First-principles data

compound	system	method	remark	result
the reaction SiH3CH3* → CH3* + SiH3* on Ru/Si-terminated CsCl-type RuSi(110) precovered with 2.1 tmm per nm²	0.97 nm² cell, tmm: trimethylenemethane	harmonic transition-state theory on rev-vdW-DF2	this method missed its lab check on clean surfaces' barriers; the surface itself rearranges	log10 of the backward rate constant in site⁻¹ s⁻¹ at 300 °C and unit coverages -2.6; log10(reaction probability per collision from the gas) at 300 °C, site blocking by the layer ignored -8.9
reaction Al(C2H5)2(EtCp)* → Al(C2H5)2* + (EtCp)* on Al-terminated NiAl(100)	-	harmonic transition-state theory on r2SCAN+rVV10//rev-vdW-DF2	the same calculation in rev-vdW-DF2 missed its lab check on barriers	log10 of the backward rate constant in site⁻¹ s⁻¹ at 300 °C and unit coverages -0.2; log10 of the reactive uptake coefficient per gas-surface collision at T = 300 °C 0.0
Si3H8(ads) → SiH3SiH2SiH2(ads) + H(ads) on acac-precovered (1.9 nm⁻²) Ni/Si-terminated NiSi(111)	1.54 nm² cell, acac: acetylacetonate	harmonic transition-state theory on RPBE//rev-vdW-DF2	-	log10 of the backward rate constant in site⁻¹ s⁻¹ at 300 °C and unit coverages 2.4; log10(reaction probability per collision from the gas) at 300 °C, site blocking by the layer ignored -11.6
loss of SiH3 from adsorbed SiH3CH3, giving CH3* and SiH3*, on Si-terminated NbSi2(10-12) already carrying 7.8 CH3O per nm²	1.53 nm² surface supercell	harmonic transition-state theory on rev-vdW-DF2	this method missed its lab check on clean surfaces' barriers; the surface itself rearranges; the layer rearranges into a higher form than its reference, and a lower one may exist; only an estimate, as no saddle converged	log10 of the backward rate constant in site⁻¹ s⁻¹ at 300 °C and unit coverages 0.0; log10(reaction probability per collision from the gas) at 300 °C, site blocking by the layer ignored -23.3
bond-breaking step that turns adsorbed Hf(NH3)Cl2 into adsorbed Hf(NH3)Cl plus chlorine adatom on Hf/N-terminated HfN(100)	-	harmonic transition-state theory on RPBE//rev-vdW-DF2	a lower minimum than the products' lies just after the saddle	log10 of the backward rate constant in site⁻¹ s⁻¹ at 300 °C and unit coverages 9.0
reaction Mo(Cp)* + H* → Mo* + CpH* on Mo/N-terminated β-Mo2N(001)	-	harmonic transition-state theory on optB88-vdW//rev-vdW-DF2	the same calculation in rev-vdW-DF2 missed its lab check on barriers; only an estimate, as no saddle converged	log10 of the backward rate constant in site⁻¹ s⁻¹ at 300 °C and unit coverages 6.4
the reaction HCOOH* → HCO* + OH* on Mo(321) precovered with 2.4 (Cp) per nm²	1.67 nm² cell	harmonic transition-state theory on r2SCAN+rVV10//rev-vdW-DF2	the same calculation in rev-vdW-DF2 missed its lab check on clean surfaces' barriers; the layer rearranges into a lower form than its reference; the layer has a lower arrangement that the search missed	log10 of the backward rate constant in site⁻¹ s⁻¹ at 300 °C and unit coverages -4.2
the reaction Ru(dmbd)(CO)2* → Ru(CO)2* + dmbd* on Ru(0001)	dmbd: 2,3-dimethylbutadiene	harmonic transition-state theory on optB88-vdW//rev-vdW-DF2	the same calculation in rev-vdW-DF2 missed its lab check on barriers; a ligand is bound by another atom than usual; an earlier saddle may be higher; only an estimate, as no saddle converged	log10 of the backward rate constant in site⁻¹ s⁻¹ at 300 °C and unit coverages 4.1